amorphous SiO2 film surface with an areal OH density of 4.1/nm², reaction O-H* + Ta(NMe2)5 → O-Ta(NMe2)4* + HNMe2 (Ta(NMe2)5 = pentakis(dimethylamido)tantalum) at a full inhibitor layer of (dimethylamino)trimethylsilane (bound by SiMe3(NMe2) + H* → SiC3H9* + C2H7N; 2.8 per nm²), 1.45 nm² supercell; HSE06-D3(BJ)//r²SCAN+rVV10 (remark: not checked against measurements; a higher saddle may lie on the way; one patch of a glass that a learned potential made; the slab has a lower form); transition-state energy (relative to the separated reactants): 2.59 eV; activation barrier (from the adsorbed state): 3.30 eV; shift of the transition-state energy by the inhibitor (inhibited less uninhibited surface, each at its best site): 3.83 eV